Computed values

1. hydroxylated bixbyite Y2O3(111), with 3.1 bridging OH per nm², surface Y atom (bonded to 5 O, and to O of the adsorbate; 1.5 Å below the adsorbate-free surface's top heavy atom; one of 2 alike) beside reacted hexafluoroacetylacetone (enol) (split into C5HF6O2 (on Y) and H (on O)), coverage 0.52 per nm²: PBEsol ΔSCF on r2SCAN+rVV10 geometries (remark: its lab check passed, but had no case like this; other products may be lower; less sure for a transition metal in a compound) EB(Y 3d5/2) − EB(substrate Y 3d5/2) 0.30 eV